{"compound": "amorphous InGaO_x (In/Ga = 3/1)", "system": "In atom (bonded to 6 O; 3.14 Å from the defect) at interstitial H (charge -1; as a hydroxyl; nearest metals In at 2.5 Å, Ga at 2.7 Å, In at 2.8 Å, In at 2.8 Å and In at 3.1 Å)", "method": "LAK on r2SCAN geometries", "remark": "such values missed their lab check, which had only other elements; a learned potential made the glass; metals trap two of the electrons, and in HSE06 such forms are almost never as stable as charge +1; the sign means little, as η is near 1", "C_Q (e²qQ/h) of ¹¹⁵In [MHz]": -200}
{"compound": "protolytic elimination of H₂ from GeH₂(NH₂)₂ + NH₃ to form GeH(NH₂)₃ in the gas phase", "method": "transition-state theory with Eckart tunneling on ωB97M-V//ωB97X-D3(BJ)", "remark": "this method missed its lab check on rates", "log10 rate constant (cm3 molecule-1 s-1, 100 °C, high-P limit)": -36.3, "log10 rate constant (cm3 molecule-1 s-1, 200 °C, high-P limit)": -31.7, "log10 rate constant (cm3 molecule-1 s-1, 300 °C, high-P limit)": -28.6, "log10 rate constant (cm3 molecule-1 s-1, 400 °C, high-P limit)": -26.4}